DFT results

compound, symmetry, case, functional, bulk modulus [GPa], experiment
Ti3PtN, Cmcm, -, r2SCAN+rVV10, 209, -
Ti8ON7, "Fm-3m, cubic", -, DFT (r2SCAN), 284, -
sphalerite-type CdSe, -, -, DFT (r2SCAN), 52, "CdSe (wurtzite, P63mc): bulk modulus 53.7 GPa"
Sc7Al3, Immm, -, DFT (r2SCAN), 70, -
HfTa2P, I-4, -, DFT (r2SCAN), 200, -
Li2Mg3Si2, R3m, -, DFT (r2SCAN), 52, -
Sc2PbS4, "Pnma, orthorhombic", -, DFT (r2SCAN), 74, -
CuNi9Ta2, "P4/mmm, tetragonal", -, DFT (r2SCAN), 228, -
SnPt3K2Se6, "P-3m1, trigonal", -, DFT (r2SCAN), 27, -
Mo5W4, "I4/mmm, tetragonal", -, DFT (r2SCAN), 295, -
MoMg2O4, "P4122, tetragonal", -, r2SCAN+U, 151, -
Sb2SeCl, "R-3m, rhombohedral", -, r2SCAN+rVV10, 25, -
α-Al2SrO4, -, -, DFT (r2SCAN), 87, -
strontium vanadate fluorapatite (V3Sr5O12F), -, -, DFT (r2SCAN), 76, -
In2RbAs2, "C2/m, monoclinic", -, r2SCAN+rVV10, 33, -
SrSnP, P4/nmm, -, DFT (r2SCAN), 45, -
YBaKB6O12, "R3, rhombohedral", -, DFT (r2SCAN), 49, -
WMoO4, P21/c, -, r2SCAN+U, 230, -
Ga3Ca3N5, "P-1, triclinic", -, DFT (r2SCAN), 110, -
Hf3Sc, "Pm-3m, cubic", -, DFT (r2SCAN), 88, -
Ga3IrY3, "Cmcm, orthorhombic", -, DFT (r2SCAN), 94, -
CaSi7N10, "Pc, monoclinic", -, r2SCAN+rVV10, 165, -
IrSrAs2, "Cmcm, orthorhombic", -, DFT (r2SCAN), 91, -
ZnCd2S3, "Cmc21, orthorhombic", -, DFT (r2SCAN), 66, -
MnAg2SiS4, "I-4, tetragonal", -, DFT (r2SCAN), 64, -
Al2AsP, P-4m2, -, r2SCAN+rVV10, 85, -
V2ScO6, "Cm, monoclinic", -, r2SCAN+U, 139, -
Fe2MnGe3, "Cmmm, orthorhombic", -, DFT (r2SCAN), 106, -
NiCo, "R-3m, rhombohedral", -, DFT (r2SCAN), 224, -
Mg2GeO4, Fd-3m, no spin, DFT (r2SCAN), 177, "Mg2GeO4 (spinel, Fd-3m): bulk modulus 179 GPa (single crystal, 298 K, adiabatic)"
W3Zr3N, "Fd-3m, cubic", -, DFT (r2SCAN), 204, -
RbNbSe3, Cmc21, -, r2SCAN+rVV10, 22, -